DFT (PBE) run on rocksalt hafnium(III) nitride (Fm-3m, No. 225), (001) in-plane biaxial strain of +3% finished: density of electronic states g(E) within roughly 0.2 eV on either side of the Fermi level = 0.323 states/eV per atom, mean Fermi speed = 10.22 10⁵ m/s, energy relative to the unstrained structure = 36.92 meV per atom, mean in-plane stress σ∥ (positive = tensile) = 15.75 GPa
DFT (PBEsol) run on Mg2AsH (P4/mmm, No. 123) finished: lowest Γ-point phonon frequency excluding acoustic modes (imaginary reported as negative) = 108.2 cm⁻¹
MACE-MPA-0 (machine-learned potential) run on HfSnO4 (Cmmm, No. 65) finished: volume = 12.7 Å³/atom
DFT (PBE) run on Sn4Pt (Ccce, No. 68), uniaxially strained by +3% along [001] (remark: doubtful: the k-mesh, or the interpolation on it, may be too coarse) finished: energy relative to the unstrained structure = 6.035 meV per atom, stress along the uniaxial loading direction (positive for tension) = 2.772 GPa
PET-OMat-S (machine-learned potential) run on Co9WTaTi (P3m1, No. 156) finished: lowest Γ-point phonon frequency excluding acoustic modes (imaginary reported as negative) = 100.4 cm⁻¹
DFT (PBE) run on full-Heusler AlNi2Mn, uniaxially strained by +3% along [001] finished: magnetic moment per atom = 1.01 μ_B/atom
DFT (PBEsol) run on hcp Ni (P63/mmc), -0.8% uniaxial strain along [1-100] finished: lowest Γ-point phonon frequency excluding acoustic modes (imaginary reported as negative) = 139.4 cm⁻¹
SevenNet-l3i5 (machine-learned potential) run on SnCSi6 (P-42m, No. 111) finished: volume = 19.0 Å³/atom
DFT-LDA run on ZnGe2SiO5 (P3m1, No. 156) (remark: doubtful: it includes the strain energy of another functional's geometry) finished: formation energy per atom = -1.56 eV per atom
DFT (PBE) run on tetragonal silver gallium disulfide, (001) in-plane biaxial strain of -1% finished: electron effective mass m* = 0.14 mₑ
DFT (PBEsol) run on In2TeS (Fmmm, No. 69) finished: formation energy per atom = -0.31 eV per atom
GW (G0W0@PBE) run on wurtzite zinc monosulfide finished: calculated minimum vertical band gap = 3.221 eV [experimental value: band gap = 3.91 eV (2H, 2 K, gap at Gamma)]